DFT results

PBE run on Au2InGa2 (space group P63/mmc, hexagonal), neutral Au-on-Ga antisite defect, 30-atom supercell finished: electronic DOS in a window of about ±0.4 eV centered on the Fermi energy = 0.365 states/eV per atom
LDA run on YTiGe (space group P4/nmm, tetragonal), (100) surface plane, thickness t = 6.0 Å finished: work function φ = 3.69 eV
PBE run on Al2AsP (space group P21/m) finished: formation energy = -0.28 eV/atom
PET-MAD-S 1.6+D3(BJ) (machine-learned potential) run on Cs2SnI6 (space group Fm-3m, cubic) finished: formation energy = -1.34 eV/atom
PW91 run on ZrTiNbN3 (space group Imm2, orthorhombic) finished: electronic DOS in a window of about ±0.4 eV centered on the Fermi energy = 0.405 states/eV per atom
PBE run on bcc Fe (space group Im-3m), Cu substituting for Fe, 1 in 32 finished: electronic DOS in a window of about ±0.4 eV centered on the Fermi energy = 0.956 states/eV per atom, spin polarization near the Fermi level = 18.71 %, cell spin magnetic moment = 68.7 Bohr magnetons, largest local magnetic moment (spin contribution) = 2.247 Bohr magnetons
LDA run on BeGePAs (space group R3m), (11-20) surface, 5.7 Å film finished: work function φ = 5.59 eV
PBE run on ordered Ge0.5Si0.5O2 (space group Cmmm, orthorhombic), (010) surface plane, thickness t = 6.1 Å finished: ionization energy = 8.24 eV